Computed values

RPBE//r²SCAN+rVV10 gives the reaction SiH4(g) → SiH3* + H* (dissociative adsorption) at the two atoms of one dimer (bare Si and bare Si) on clean Si(001)-2×1, strained by +1.5% in its plane (2.44 nm² cell) (remark: not checked against measurements) an E_ads before reaction (negative = bound) of 0.00 eV and a reaction energy from separated reactants to product of -1.70 eV.
rev-vdW-DF2 on r²SCAN+rVV10 geometries predicts that the reaction Si-CH3 + NH3 → Si-NH2 + CH4 of one molecule with one Si-CH3 bond in organosilicate glass (SiCOH) with two methyl groups to three Si (modelled as Si27C18O45H54) (at one 1.83 Å bond picked for a low product, with the attacked Si bonded to 3 O and 1 C, and the leaving C to 3 H and 1 Si at angles of 110°, 111° and 113° to the bond) (remark: barely checked against measurements; the glass is a bond-switching model; probably about 0.2 eV too low, to judge by coupled cluster on molecules) has a transition-state energy relative to the gas-phase molecule and pristine glass of 1.94 eV and a ΔE‡ relative to the molecule's lowest minimum beside the bond of 2.14 eV.
hybrid DFT (HSE06) gives Ru_Ga in zinc blende gallium phosphide a Ru–P nearest-neighbour bond length for charge +1 of 2.26 angstrom, a distance of the Ru atom from the lattice site, charge +1 of 0.07 angstrom, a Ru–P nearest-neighbour bond length for charge 0 of 2.27 angstrom, a distance of the Ru atom from the lattice site, charge 0 of 0.07 angstrom, a Ru–P nearest-neighbour bond length for charge -1 of 2.25 angstrom and a distance of the Ru atom from the lattice site, charge -1 of 0.25 angstrom.
DD-PBE0 on HSE06 geometries gives Al on Si's site next to interstitial O in beta-Si3N4 [P63/m] (charge +1, spin 1, about C1 symmetry, nucleus: Al with 4 N at 1.79 to 1.95 Å and 1 O at 1.92 Å, part of the defect, 1.88 Å from the atom with the most spin) (remark: the isotropic part lacks core polarization) an a_iso(²⁷Al) of -23.7 MHz and a ²⁷Al anisotropic hyperfine constant b (A∥ = a + 2b) of -0.18 MHz.
hybrid DFT (HSE06) predicts that the (Fᵢ–B_Si) defect complex in quartz (silica) [No. 154] (charge -1, spin 1/2, about C1 symmetry, nucleus: O with 2 Si at 1.66 to 1.84 Å, part of the defect and with the most spin) (remark: the sign means little, as η is near 1) has a ¹⁷O quadrupole coupling constant of -7.89 MHz and an EFG asymmetry parameter η of 0.98.
rev-vdW-DF2 gives the reaction HCOOH* → COOH* + H* on Cu(111) a C-H bond length in the transition state (breaking bond) of 1.50 angstrom, a modulus of the imaginary harmonic frequency of the transition structure on a rigid slab of 932 cm-1, a net adsorbate charge at the transition state from Bader analysis of -0.33 e and a change in forward activation energy on including zero-point energy of -0.16 eV.
r²SCAN+rVV10 gives a C atom (bonded to 3 H and Al) of intact adsorbed AlMe3 on hydroxylated (-111) face of monoclinic-phase HfO₂ bearing 2.3 terminal and 2.3 bridging OH groups per square nanometer (adsorbed at an areal density of 0.76/nm²) a bond distance R(C–H) of 1.10 angstrom, a bond distance R(C–Al) of 2.00 angstrom and a height h above the top non-H atom of the adsorbate-free slab of 2.5 angstrom.
hybrid DFT (HSE06) gives a single Sn atom adsorbed on a suspended 2H-MoTe₂ monolayer (remark: not checked against measurements) a binding energy of the free neutral atom to the sheet (positive if bound) of 0.85 eV.
r²SCAN+rVV10 predicts that polar o-HfO₂ co-doped with cation-site La (3.12%) and anion-site F (1.56%) (zero stress, single Hf₃₁LaO₆₃F SQS, homogeneous polarization switching via Pbcm, O ions crossing the cation planes) (remark: not checked against measurements) has a switching barrier E_b of 159.0 meV per formula unit, an energy difference between the reversed and initial states at fixed dopant positions of -0.1 meV per formula unit and a P_s along c (ΔP/2) of 66.8 μC cm⁻².
r²SCAN ΔSCF on r²SCAN+rVV10 geometries predicts that a Hf atom (in C6H18HfN3; bonded to 3 N, and to 3 N of the surface) of the adsorbed product of the step N-H* + Hf(NMe2)4 → N-Hf(NMe2)3* + HNMe2 on (111)-oriented TiN with one NH on every N site of the next growth layer (adsorbed at an areal density of 1.08/nm²) (remark: not checked against measurements; an idealized termination; the product may have lower forms; less sure for a transition metal in a compound) has a core-level Hf 4f7/2 binding-energy shift (relative to Hf bonded to 4 N in gaseous Hf(NMe2)4, after adding the adsorbate-free surface's work function) of -2.12 eV, an initial-state part of the Hf 4f7/2 shift (relative to Hf bonded to 4 N in gaseous Hf(NMe2)4, after adding the adsorbate-free surface's work function) of -0.37 eV and a final-state (screening) part of the Hf 4f7/2 shift (relative to Hf bonded to 4 N in gaseous Hf(NMe2)4, after adding the adsorbate-free surface's work function) of -1.75 eV.
optB88-vdW//rev-vdW-DF2 predicts that the surface step AlH₂(N(CH₃)₂)* → AlH(N(CH₃)₂)* + H* on the Mo(110) surface (remark: this method puts whole depositions too far uphill; a bond is so stretched that an adsorbate may be little more than its pieces) has a ΔE of reaction with adsorbates at infinite separation of -0.18 eV.
transition-state theory on optB88-vdW//r²SCAN+rVV10 predicts that butylsilane adsorbed on amorphous Al2O3 with 7.2 OH per nm² (1.11 nm² cell) (remark: not checked against measurements; includes a surface proton's move; one patch of a glass that a learned potential made; the slab has a lower form) has a molecular desorption activation energy from the local Arrhenius slope at 250 °C of 0.80 eV, a log10 k_des (k_des in s⁻¹) for desorption of the intact molecule at 150 °C of 8.0, a log10 k_des (k_des in s⁻¹) for desorption of the intact molecule at 250 °C of 9.9, a log10 k_des (k_des in s⁻¹) for desorption of the intact molecule at 350 °C of 11.1 and a log10 k_des (k_des in s⁻¹) for desorption of the intact molecule at 450 °C of 12.0.